First-principles data

| Crystal | System | Method | Result |
|---|---|---|---|
| isolated neutral Zn–Bi atom pair | best candidate found for the electronic ground state | scalar-relativistic r2SCAN | E(HOMO) at a distance of 0.35 Å -3.90 eV; E(HOMO) at a distance of 0.4 Å -4.07 eV; E(HOMO) at a distance of 0.45 Å -2.34 eV; E(HOMO) at a distance of 0.5 Å -2.07 eV; E(HOMO) at a distance of 0.6 Å -2.07 eV; E(HOMO) at a distance of 0.7 Å -1.89 eV |
| an isolated pair of neutral Li and As atoms | lowest electronic state found | scalar-relativistic r2SCAN | E(HOMO) at a distance of 0.35 Å -8.32 eV; E(HOMO) at a distance of 0.4 Å -8.13 eV; E(HOMO) at a distance of 0.45 Å -7.86 eV; E(HOMO) at a distance of 0.5 Å -7.57 eV; E(HOMO) at a distance of 0.6 Å -7.14 eV; E(HOMO) at a distance of 0.7 Å -6.86 eV |
| an isolated pair of neutral K and Hg atoms | lowest electronic state found | scalar-relativistic r2SCAN | E(HOMO) at a distance of 0.7 Å -2.74 eV; E(HOMO) at a distance of 0.8 Å -2.61 eV; E(HOMO) at a distance of 0.9 Å -2.66 eV; E(HOMO) at a distance of 1 Å -2.76 eV; E(HOMO) at a distance of 1.1 Å -2.80 eV; E(HOMO) at a distance of 1.2 Å -2.79 eV |
| isolated neutral Cu–Bi atom pair | best candidate found for the electronic ground state | scalar-relativistic r2SCAN | E(HOMO) at a distance of 0.35 Å -3.89 eV; E(HOMO) at a distance of 0.4 Å -2.91 eV; E(HOMO) at a distance of 0.45 Å -4.88 eV; E(HOMO) at a distance of 0.5 Å -4.90 eV; E(HOMO) at a distance of 0.6 Å -5.40 eV; E(HOMO) at a distance of 0.7 Å -6.22 eV |
| an isolated pair of neutral Be and Xe atoms | lowest electronic state found | scalar-relativistic r2SCAN | E(HOMO) at a distance of 2.6 Å -4.56 eV; E(HOMO) at a distance of 2.8 Å -4.86 eV; E(HOMO) at a distance of 3 Å -5.11 eV; E(HOMO) at a distance of 3.25 Å -5.35 eV; E(HOMO) at a distance of 3.5 Å -5.51 eV; E(HOMO) at a distance of 3.75 Å -5.62 eV |
| isolated neutral Fe–Sb atom pair | best candidate found for the electronic ground state | scalar-relativistic r2SCAN | E(HOMO) at a distance of 2.2 Å -4.89 eV |
| isolated neutral Ar–Ni atom pair | best candidate found for the electronic ground state | scalar-relativistic r2SCAN | E(HOMO) at a distance of 1.8 Å -3.36 eV; E(HOMO) at a distance of 2 Å -4.23 eV; E(HOMO) at a distance of 2.2 Å -4.31 eV; E(HOMO) at a distance of 2.4 Å -4.31 eV; E(HOMO) at a distance of 2.6 Å -4.42 eV; E(HOMO) at a distance of 2.8 Å -4.56 eV |
| an isolated pair of neutral C and Fe atoms | lowest electronic state found | scalar-relativistic r2SCAN | E(HOMO) at a distance of 0.35 Å -3.82 eV; E(HOMO) at a distance of 0.4 Å -3.77 eV; E(HOMO) at a distance of 0.45 Å -3.37 eV; E(HOMO) at a distance of 0.5 Å -3.39 eV; E(HOMO) at a distance of 0.6 Å -3.60 eV; E(HOMO) at a distance of 0.7 Å -3.26 eV |
| isolated neutral Y–Xe atom pair | best candidate found for the electronic ground state | scalar-relativistic r2SCAN | E(HOMO) at a distance of 1.4 Å -3.51 eV; E(HOMO) at a distance of 1.5 Å -3.25 eV; E(HOMO) at a distance of 1.6 Å -3.10 eV; E(HOMO) at a distance of 1.8 Å -2.59 eV; E(HOMO) at a distance of 2 Å -2.50 eV; E(HOMO) at a distance of 2.2 Å -2.54 eV |
| isolated neutral C–Bi atom pair | best candidate found for the electronic ground state | scalar-relativistic r2SCAN | E(HOMO) at a distance of 0.2 Å -2.53 eV; E(HOMO) at a distance of 0.25 Å -2.57 eV; E(HOMO) at a distance of 0.3 Å -2.43 eV; E(HOMO) at a distance of 0.35 Å -2.47 eV; E(HOMO) at a distance of 0.4 Å -2.68 eV; E(HOMO) at a distance of 0.45 Å -2.91 eV |
| isolated neutral Rb–Sn atom pair | best candidate found for the electronic ground state | scalar-relativistic r2SCAN | E(HOMO) at a distance of 1.3 Å -3.01 eV; E(HOMO) at a distance of 1.4 Å -2.96 eV; E(HOMO) at a distance of 1.5 Å -2.92 eV; E(HOMO) at a distance of 1.6 Å -2.89 eV; E(HOMO) at a distance of 1.8 Å -2.81 eV; E(HOMO) at a distance of 2 Å -2.73 eV |
| isolated neutral Sn–Hf atom pair | best candidate found for the electronic ground state | scalar-relativistic r2SCAN | E(HOMO) at a distance of 0.4 Å -4.91 eV; E(HOMO) at a distance of 0.45 Å -4.28 eV; E(HOMO) at a distance of 0.5 Å -4.03 eV; E(HOMO) at a distance of 0.6 Å -4.13 eV; E(HOMO) at a distance of 0.7 Å -4.08 eV; E(HOMO) at a distance of 0.8 Å -4.33 eV |
| isolated neutral Mg–Pt atom pair | best candidate found for the electronic ground state | scalar-relativistic r2SCAN | E(HOMO) at a distance of 2 Å -4.10 eV; E(HOMO) at a distance of 2.2 Å -4.11 eV |
| isolated neutral S–Ni atom pair | best candidate found for the electronic ground state | scalar-relativistic r2SCAN | E(HOMO) at a distance of 0.2 Å -4.17 eV; E(HOMO) at a distance of 0.25 Å -5.08 eV; E(HOMO) at a distance of 0.3 Å -2.59 eV; E(HOMO) at a distance of 0.35 Å -2.93 eV; E(HOMO) at a distance of 0.4 Å -5.66 eV; E(HOMO) at a distance of 0.45 Å -5.75 eV |
| isolated neutral Sr–Cs atom pair | best candidate found for the electronic ground state | scalar-relativistic r2SCAN | E(HOMO) at a distance of 3.75 Å -1.83 eV; E(HOMO) at a distance of 4 Å -2.28 eV; E(HOMO) at a distance of 4.4 Å -2.31 eV |
| isolated neutral Fe–As atom pair | best candidate found for the electronic ground state | scalar-relativistic r2SCAN | E(HOMO) at a distance of 1.2 Å -3.89 eV; E(HOMO) at a distance of 1.3 Å -4.41 eV; E(HOMO) at a distance of 1.4 Å -4.58 eV; E(HOMO) at a distance of 1.5 Å -4.65 eV; E(HOMO) at a distance of 1.6 Å -4.67 eV; E(HOMO) at a distance of 1.8 Å -5.06 eV |
| isolated neutral H–Li atom pair | best candidate found for the electronic ground state | scalar-relativistic r2SCAN | E(HOMO) at a distance of 1.2 Å -4.66 eV |
| isolated neutral Ga–Tl atom pair | best candidate found for the electronic ground state | scalar-relativistic r2SCAN | E(HOMO) at a distance of 0.8 Å -6.42 eV; E(HOMO) at a distance of 0.9 Å -6.38 eV; E(HOMO) at a distance of 1 Å -5.45 eV; E(HOMO) at a distance of 1.1 Å -5.51 eV; E(HOMO) at a distance of 1.2 Å -5.83 eV; E(HOMO) at a distance of 1.3 Å -5.80 eV |
| isolated neutral Na–Rb atom pair | best candidate found for the electronic ground state | scalar-relativistic r2SCAN | E(HOMO) at a distance of 1.8 Å -3.14 eV; E(HOMO) at a distance of 2 Å -3.09 eV; E(HOMO) at a distance of 2.2 Å -3.05 eV; E(HOMO) at a distance of 2.4 Å -3.00 eV; E(HOMO) at a distance of 2.6 Å -2.95 eV; E(HOMO) at a distance of 2.8 Å -2.89 eV |
| an isolated pair of neutral Be and Br atoms | lowest electronic state found | scalar-relativistic r2SCAN | E(HOMO) at a distance of 1.4 Å -4.64 eV; E(HOMO) at a distance of 1.5 Å -4.76 eV; E(HOMO) at a distance of 1.6 Å -4.90 eV |
| isolated neutral Ru–Rh atom pair | best candidate found for the electronic ground state | scalar-relativistic r2SCAN | E(HOMO) at a distance of 0.7 Å -3.85 eV; E(HOMO) at a distance of 0.8 Å -3.69 eV; E(HOMO) at a distance of 0.9 Å -4.35 eV; E(HOMO) at a distance of 1 Å -3.74 eV; E(HOMO) at a distance of 1.1 Å -3.69 eV; E(HOMO) at a distance of 1.2 Å -3.74 eV |
| isolated neutral Ca–Sb atom pair | best candidate found for the electronic ground state | scalar-relativistic r2SCAN | E(HOMO) at a distance of 2 Å -4.03 eV; E(HOMO) at a distance of 2.2 Å -3.83 eV; E(HOMO) at a distance of 2.4 Å -3.94 eV; E(HOMO) at a distance of 2.6 Å -3.71 eV |
| isolated neutral H–Fe atom pair | best candidate found for the electronic ground state | scalar-relativistic r2SCAN | E(HOMO) at a distance of 0.25 Å -3.52 eV; E(HOMO) at a distance of 0.3 Å -3.53 eV; E(HOMO) at a distance of 0.35 Å -3.47 eV; E(HOMO) at a distance of 0.4 Å -3.37 eV; E(HOMO) at a distance of 0.45 Å -3.25 eV; E(HOMO) at a distance of 0.5 Å -5.18 eV |
| isolated neutral K–Pt atom pair | best candidate found for the electronic ground state | scalar-relativistic r2SCAN | E(HOMO) at a distance of 0.7 Å -2.74 eV; E(HOMO) at a distance of 0.8 Å -3.31 eV; E(HOMO) at a distance of 0.9 Å -3.42 eV; E(HOMO) at a distance of 1 Å -3.47 eV; E(HOMO) at a distance of 1.1 Å -3.48 eV; E(HOMO) at a distance of 1.2 Å -3.46 eV |